DFT results

Compound, Space group, Case, Functional, Remark, Result
"H2O2 adsorbed on Si(100)-(2×1), with one F on each dimer atom", -, "coverage 0.85 per nm², intact", r2SCAN+rVV10, "at best metastable, as a reacted form is lower in r2SCAN+rVV10", "E_def,surf 0.12 eV; molecular deformation energy on adsorption 0.01 eV; adsorbate-slab interaction energy, excluding deformation energies -0.64 eV; ΔE_c,nl on adsorption (nonlocal dispersion term) -0.19 eV; ΔZPE of adsorption 0.05 eV; highest harmonic vibrational frequency of the adsorbate 3720 cm⁻¹"
α-quartz SiO2, P3_221, "Si-site B (BSi), M_tot = 1 μ_B at q = 0, M_tot = 0 μ_B at q = -1", DD-r2SCAN, -, mass-weighted structural difference ΔQ = (Σ m_i ΔR_i²)^½ between charge states 0 and -1 4.70 amu^½ Å; largest atomic displacement between the 0 and -1 charge states 0.66 Å
B-decorated Σ5 (310)[001] symmetric tilt GB in face-centred cubic Ir, -, "interstitial solute, 4.28×10¹⁴ atoms/cm²", PBEsol+SOC + Landauer transport, the same calculation in r2SCAN missed its lab check on pure metals' clean boundaries; may not be converged, change in specific resistance relative to the clean grain boundary -0.023 fΩ m²; resistance-area product 0.803 fΩ m²; electron reflection coefficient R (mean) 61.0 %; Landauer G/A 0.7602 ×10¹⁵ S/m²
gaseous GaMe(NMe3), -, name: methyl(trimethylamine)gallium, binary-encounter-Bethe (BEB) theory on Hartree-Fock orbitals with an ωB97M-V threshold, not checked against measurements, maximum total electron-impact ionization cross section 17.2 Å²; electron energy at the ionization cross section maximum 72 eV
bulk Si (Fd-3m) containing B_Si defects at a site fraction of 1.85% (9.2×10²⁰ cm⁻³), -, "periodic dopants in charge state q = 0, undoped lattice parameters from r2SCAN, w/o SOC", TASK on r2SCAN geometries, the same calculation in HSE06 missed its lab check, optical hole mass with E_F shifted rigidly in the undoped host bands to give the same hole count 0.338 m_0; unscreened plasma energy of the undoped host in the rigid-band approximation at the same hole concentration 1.93 eV
bare Ru(0001), -, "reaction [C4H9S]* + AlMe3 → Me* + [C4H9S]AlMe2* (AlMe3 = trimethylaluminium) at a full inhibitor layer of butanethiol (bound by BuSH → C4H9S* + ½ H2; 5.7 per nm²), less one molecule per cell,, 1.57 nm² cell, gas at 10 Pa", transition-state theory on rev-vdW-DF2//r2SCAN+rVV10, "not checked against measurements; from a constrained structure, not a true saddle; the product can fall back, so it assumes a further step that takes 1 s; the separated products may be too high; the top may be a constrained point on the way into the layer; with estimated vibrations", "base-10 logarithm of the per-site net rate in s⁻¹ at 150 °C, assuming no competing reactions -4.9; base-10 logarithm of the per-site net rate in s⁻¹ at 250 °C, assuming no competing reactions -6.7; base-10 logarithm of the per-site net rate in s⁻¹ at 350 °C, assuming no competing reactions -7.9"
Ni2Si, Pnma, "(101) surface, outer planes as cut: Ni/Ni/Ni/Si at depths of 0.0/0.3/0.4/0.7 Å, axes: 5.0 × 3.7 × 7.0 Å", r2SCAN+rVV10//rev-vdW-DF2, not checked against measurements, surface energy per unit area (at mid-range chemical potentials) 3.16 J/m^2
H-covered Ge(110) with one adatom bound to each topmost Ge, -, "etch step (*Ge)(*GeH)2GeH + H2O(g) + H2O(g) → (*Ge)(*GeH)2Ge(OH) + H2(g) + H2O(g) (H2O replacing H, with a second H2O as the proton's relay), periodic slab with a lateral area of 1.36 nm²", HSE06-D3(BJ)//r2SCAN+rVV10 with a CCSD(T) cluster correction, not checked against measurements, co-adsorption energy of the two reactant molecules (negative if bound) -0.44 eV; E(separated products) − E(separated reactants) 0.05 eV; reaction energy before product desorption (relative to isolated reactants) -0.33 eV; total desorption energy of the two gaseous products 0.38 eV
a-InGaZnO4 model prepared by cooling at 270 K/ps, -, "Zn atom (bonded to 3 O and 1 H; to 4 O without the defect; 1.71 Å from the defect) at an O vacancy holding one H (charge +1; as H on metal; the missing O was bonded to 2 In and 2 Zn; nearest metals Zn at 1.8 Å, Zn at 1.8 Å, In at 2.6 Å, In at 2.7 Å and Ga at 2.8 Å)", HSE06 on r2SCAN geometries, such values missed their lab check; a learned potential made the glass, nuclear quadrupole coupling constant C_Q of ⁶⁷Zn 36.1 MHz
"Cl adsorbed on clean RuAl(110), coverage 12.0 nm⁻²", -, lateral cell area of 1.00 nm², r2SCAN+rVV10, "a rebuilt layer, which a real surface needn't reach; from a provisional projection; r2SCAN+rVV10's magnetism here may be an artefact", mean Cl-Ru ICOHP (added Cl bonded to 1 Al and 2 Ru) -1.66 eV; mean Cl-Ru bond order ICOBI (added Cl bonded to 1 Al and 2 Ru) 0.26; mean Cl-Al ICOHP (added Cl bonded to 1 Al and 2 Ru) -4.59 eV; mean Cl-Al bond order ICOBI (added Cl bonded to 1 Al and 2 Ru) 0.53
In2O3 in the amorphous state, -, "O atom (bonded to 4 In at 2.15 to 2.42 Å), defect-free quenched configuration #4", DFT-r2SCAN, such values missed their lab check; a learned potential made the glass, C_Q(¹⁷O) -2.25 MHz; quadrupole asymmetry parameter η 0.28
4H-SiC, P6_3mc, "vacancy-H pair (Va_{Si}–H_{i}), 4H polytype, charge -3, Cs symmetry, atom: the defect's H, with 1 C as neighbours", DFT-r2SCAN, further local modes may be missing, highest single-atom vibrational wavenumber with all other atoms frozen 2828 cm⁻¹; second-highest vibrational wavenumber from the single-atom partial Hessian (all other atoms frozen) 958 cm⁻¹; single-atom vibrational frequency in the softest direction with all other atoms frozen 945 cm⁻¹
gas-phase ion-pair formation e⁻ + GaH(OiPr) → Ga(OiPr)⁺ + H⁻ + e⁻, -, -, PBE0-D3(BJ)//ωB97X-D3(BJ), not checked against measurements, thermochemical onset at 0 K 9.11 eV
"ZrO2 (polar orthorhombic, No. 29) doped with La and Mo on 6.25% and 3.12% of the cation sites respectively", -, "zero stress, single Zr29La2MoO64 SQS, single domain, axis 1 ∥ long axis, axis 3 ∥ P (fluorite reference)", DFT-HSE06, not checked against measurements, elastic tensor component C44 78 GPa; elastic tensor component C55 61 GPa; elastic tensor component C66 94 GPa
"Te-doped Si3Ge (P-4m2, 2.08% of Ge sites substituted, 2.5×10²⁰ cm⁻³)", -, "ordered alloy, periodically repeated neutral dopants, lattice constants fixed at the undoped r2SCAN values, no SOC", LAK on r2SCAN geometries, not checked against measurements, computed undoped host band gap 0.929 eV
rutile TiO2 with 4 F for O and 1 Ti vacancy in 16 formula units, -, "lowest arrangement found, stress-free, space group P1, the ideal rutile cell's axes a ≤ b, single domain at 0 K and fixed strain", DFT (LDA), "the same calculation in r2SCAN+rVV10 missed its lab check; the cell is polar, so this may be a frozen ferroelectric's response; undoped rutile TiO2 comes out much too soft", mean zero-frequency dielectric permittivity ε(0) 137; ε_a(0) 113; static permittivity in the b direction 116; c-axis static dielectric constant 183
Si2H6* dissociation to SiH3SiH2* + H* on O/Mo(110) with 10.7 O atoms/nm², -, simulation cell of 1.12 nm² in the surface plane, rev-vdW-DF2, "the layer has a lower arrangement that the search missed; the barrier may be too low, as DFT didn't follow the whole path", "Si-H bond length in the transition state (breaking bond) 1.99 Å; ν_imag of the transition state (magnitude, slab frozen) 178 cm⁻¹; net charge on the adsorbate at the saddle point (Bader partitioning) -0.18 e; ZPE(TS) − ZPE(reactant state) -0.06 eV"
a-InGaZnO (In:Ga:Zn = 3:1:2), -, "O atom (bonded to 3 In and 1 Zn; 3.47 Å from the defect) at interstitial H (charge -1; as a hydroxyl; nearest metals Zn at 2.5 Å, Ga at 2.6 Å, Zn at 2.6 Å, Zn at 2.6 Å and In at 2.7 Å)", DFT-r2SCAN, "not checked against measurements; a learned potential made the glass; it may ionize in a larger cell; metals trap two of the electrons, and in HSE06 such forms are almost never as stable as charge +1; includes a lasting rearrangement of the glass; without the cell's charged background, about 0.2 eV higher per unit of positive charge; with the core hole its sign may differ", "O 1s binding energy shift in the initial-state approximation, relative to the O mean in the pristine film 0.19 eV; initial-state oxygen 1s core-electron binding energy minus that of the same atom without the defect 0.05 eV"
HfCl4 adsorbed on the clean Ti(0001) surface, -, "coverage 0.84 per nm², reacted: split into HfCl2 (on Ti) and 2 × Cl (on Ti), 2 Hf-Cl bonds opened", rev-vdW-DF2, the same calculation in r2SCAN+rVV10 missed its lab check; the program warned about an electronic state; other products may be lower, reactive adsorption energy from the gas (negative if exothermic) -5.10 eV
gas-phase reaction RuO4 + Si(OH)(CH3)(OSiH3)2 → RuO3(OSi(CH3)(OSiH3)2)(OH), -, second reactant: a molecular model of a silanol beside a methyl; surface modeled: a low-k organosilicate, PBE0-D3(BJ)//ωB97X-D3(BJ), "not checked against measurements; a species has a lower, rearranged form", H(products) − H(reactants) at 298 K 92.8 kJ mol⁻¹
CoCp2 adsorbed on a free monolayer of MoS2, -, "not dissociated, surface concentration 0.72E14 cm-2", r2SCAN+rVV10, "the gap nearly closes, so it's sensitive to the cell and method", "E_def,surf 0.00 eV; molecular deformation energy on adsorption 0.05 eV; adsorbate-slab interaction energy, excluding deformation energies -0.76 eV; ΔE_c,nl on adsorption (nonlocal dispersion term) -0.40 eV"
m-HfO2, -, "Mg-H pair (Mg_{Hf}–H_{i}), 0 charge state, S = 1/2, symmetry close to C1", DD-PBE0 on HSE06 geometries, this charge is never the stable one, total spin population on the H atoms 0.00 electrons; total spin population on the Hf atoms -0.03 electrons; total spin population on the Mg atoms 0.00 electrons; total spin population on the O atoms 1.03 electrons
"clean (010) face of orthorhombic NiSi (Pnma, shortest axis b)", -, "C atom (in CO; bonded to O, and to Ni of the surface) of reacted Cr(CO)6 (split into C5CrO5 (on Ni and Si) and CO (on Ni)), surface concentration Γ = 0.89 nm⁻²", r2SCAN ΔSCF on r2SCAN+rVV10 geometries, "its lab check passed, but had no case like this; the thin slab distorts; the surface is metastable, as it has a lower form; other products may be lower", "C 1s core-level binding energy (CLBE, Fermi-level reference, aligned to one measured peak) 286.14 eV"
gas-phase dissociative ionization e⁻ + TeHMe → TeH⁺ + CH3 + 2 e⁻, -, -, CCSD(T)//ωB97X-D3(BJ), not checked against measurements, thermochemical onset at 0 K 11.17 eV
Al on Ta(100) in pseudomorphic registry, -, 2-layer film, r2SCAN+rVV10, -, vacuum level relative to the Fermi level 4.57 eV; nearest-neighbor distance from the first layer to substrate Ta 2.78 Å; average Bader charge of the first-layer atoms 0.14 e; unsigned Hirshfeld spin moment per atom in the outermost layer 0.00 μ_B
gaseous IrOBr4⁺, -, "singlet, rearranged, cation of: tetrabromooxoiridium", PBE0-D3(BJ)//ωB97X-D3(BJ), -, singlet–triplet electronic energy gap (E_T − E_S) 0.30 eV
intermediate of the gas-phase abstraction MoO2I2 + SiCl3 → MoO2I + SiCl3I, -, "doublet, with both the old and the new bonds", r2SCAN-D4//ωB97X-D3(BJ), not checked against measurements, enthalpy change from the free reactants at 298 K -41.2 kJ mol⁻¹
the aqueous reaction H10N6Si4 (SMILES N1[SiH]2N[SiH]3N[SiH]1N[SiH](N2)N3) + H2O → H12N6OSi4 (SMILES N[SiH]1N[SiH]2N[SiH](O)N[SiH](N1)N2), -, "undissociated molecules at 1 mol/L in pure water, no explicit solvent", PBE0-D3(BJ)/SMD//B3LYP-D4, checked against only a few measurements, G(products) − G(reactants) at 25 °C -89.3 kJ mol⁻¹
interstitial O near the interface of amorphous HfO2 on amorphous InGaZn4O7, -, "7.1 Å into the amorphous InGaZn4O7 from interface 1, bonded to 1 In + 1 O + 1 Zn at charge 0, bonded to 1 Ga + 1 In + 1 Zn at charge -2", DFT-HSE06, one site in one model; the glass itself may hold the carrier; the defect moves or rebonds away from this site; not converged with the cell's size; this method missed its lab check; includes rebonding, "mass-weighted atomic displacement on charge capture or emission, ΔQ (0/-2) 16.1 amu^½ Å"
wurtzite AlN with Zn on 16.7% of the cation sites and Hf on 16.7% of the cation sites, -, "(0001) film at -1% biaxial strain, one quasi-random Al32Zn8Hf8N48 cell, single domain", r2SCAN+rVV10, -, clamped-ion piezoelectric stress constant e33 -0.65 C m⁻²; internal-strain contribution to the piezoelectric constant e33 2.51 C m⁻²; clamped-ion elastic modulus C33 433 GPa
interstitial chlorine just below the silicon-terminated (112) surface of tetragonal MoSi2, -, "1.2 Cl atoms/nm², lowest-energy site 2.15–4.3 Å below the surface", RPBE on rescaled rev-vdW-DF2 geometries, "the same calculation in rev-vdW-DF2 missed its lab check on pure metals; metastable, as a structure with a displaced host atom lies over 1 eV lower", absorption energy E_abs of Cl referenced to HCl(g) − 1/2 H2(g) (negative when exothermic) 8.16 eV; E − E(Cl on surface) 9.41 eV
aqueous cleavage of the Si-O bond of SiH2(SiH3)-OH (a cluster model of silicon) by F⁻, -, "3 additional explicit H₂O, etchant at 1 mol L⁻¹, associative reaction path", ωB97M-V/C-PCM//B3LYP-D4, "this method missed its lab check; no saddle was found, so a constrained structure stands in for it", "activation free energy from the separated reactants to the first transition state (Si–F bond formation) at 25 °C 45.5 kJ mol⁻¹; G_rel of transition state 2 (H transfer and Si–O bond rupture, 25 °C, zero at the isolated reactants) 85.7 kJ mol⁻¹"